Computed values

crystal; symmetry; experiment; functional; ΔE_f [eV per atom]
MgAg; No. 156; MgAg (Pm-3m): formation enthalpy = -37 kJ/mol; LDA; -0.1